First-principles data

c-BN:Se (F-43m) with Se_N on 3.12% of N sites, 2.7×10²¹ cm⁻³, neutral dopants in a periodic supercell, undoped r2SCAN lattice parameters, without SOC by TASK on r2SCAN geometries (remark: the same calculation in HSE06 missed its lab check) -> electron optical effective mass 0.426 m₀, intraband plasma frequency 2.93 eV
ZnO (P63mc) with Mo on 1.39% of the Zn sites (5.9×10²⁰ cm⁻³), periodic array of neutral dopants, at the undoped r2SCAN lattice, site symmetry 3m, no spin-orbit coupling by TASK on r2SCAN geometries (remark: the same calculation in HSE06 missed its lab check) -> electron optical effective mass 0.477 m₀, intraband plasma frequency 1.84 eV